Simulation summary

Crystal, Symmetry, Case, Functional, Remark, Highest zone-center phonon [cm-1]
NaLi2MoF6, R-3, -, DFT (r2SCAN), without LO-TO splitting, 533
CoAsO4, C2/m, at 2 GPa, HSE06+D3(BJ), without LO-TO splitting, 739